Cmcm HfSi2(001) contact to R3m InGaZnO4(11-20) / r²SCAN+rVV10 with HSE06 band edges (remark: this method failed a lab check: a barrier's change between two metals on one substrate) / ΦBn: -0.01 eV / ΦBp: 2.99 eV
Sn(100) on ZnF2(110) (rutile structure) / r²SCAN+rVV10 with HSE06 band edges / ΦBn: 0.98 eV
ZnO(000-1) with a PtSn2 overlayer / r²SCAN with HSE06 band edges (remark: this method failed its lab check) / ΦBn: 0.58 eV / ΦBp: 1.92 eV
KBr(001) (rock salt structure)–TiN(001) interface / r²SCAN+rVV10 with HSE06 band edges / ΦBn: 1.38 eV
P_Si substitutional impurity at the PtSi(001)∥Si(001) interface, 0.84×10¹⁴ per cm² / HSE06 (remark: an idealized interface; the same calculation in r2SCAN failed its lab check) / Schottky barrier height for electrons, φBn: 0.75 eV / hole barrier height: 0.40 eV
Si(110) with a C49-TiSi2 overlayer, with La segregated at the interface / r²SCAN with HSE06 band edges (remark: this method failed its lab check) / ΦBn: 0.48 eV / ΦBp: 0.63 eV
Sn-doped PtSi(110)/Si(111) interface (Sn on Si site), 1.3×10¹⁴ per cm² / HSE06 (remark: an idealized interface; the same calculation in r2SCAN failed its lab check) / Schottky barrier height for electrons, φBn: 0.53 eV / hole barrier height: 0.62 eV
ZnS(110) with a Tm overlayer / r²SCAN with HSE06 band edges (remark: this method failed a lab check: a barrier's change between two contacts on one III–V crystal; this method failed a lab check: a barrier's change between two nitrides or other such compounds on Si or Ge; 4f levels left out) / ΦBn: 0.58 eV / ΦBp: 2.78 eV
GaN(10-10) with an YIn overlayer / r²SCAN with HSE06 band edges (remark: this method failed its lab check) / ΦBn: 1.08 eV / ΦBp: 2.08 eV
4H-SiC(000-1) with a Mg5Ga2 overlayer / r²SCAN with HSE06 band edges (remark: this method failed its lab check) / ΦBn: 1.07 eV / ΦBp: 2.06 eV
Si(100) with a GdSi overlayer, with Ti segregated at the interface / r²SCAN with HSE06 band edges (remark: this method failed its lab check; 4f levels left out) / ΦBn: 0.35 eV / ΦBp: 0.77 eV
SiGe(100) with a Zr5Pb3 overlayer / r²SCAN with HSE06 band edges (remark: this method failed its lab check) / ΦBn: 0.50 eV / ΦBp: 0.54 eV
P6_3mc MoN(10-10) contact to P6_3/mmc LaSeF(10-10) / r²SCAN+rVV10 with HSE06 band edges (remark: this method failed a lab check: a barrier's change between two metals on one substrate) / ΦBn: 0.68 eV / ΦBp: 1.77 eV
HfTe2–1L α-In2Se3 (tetrahedral In down) interface / r²SCAN+rVV10 with HSE06 band edges (remark: this method failed a lab check: a barrier's change between two contacts, against spectra) / ΦBn: 0.915 eV / ΦBp: 0.623 eV
Pb(111) on YTaO4(010) (M′-fergusonite structure) / r²SCAN+rVV10 with HSE06 band edges / ΦBn: 1.03 eV
Pmn21 WTe2(001) on P-3m1 Mg3Sb2(10-11) / r²SCAN+rVV10 with HSE06 band edges (remark: this method failed a lab check: a barrier's change between two metals on one substrate) / ΦBn: 0.78 eV / ΦBp: -0.27 eV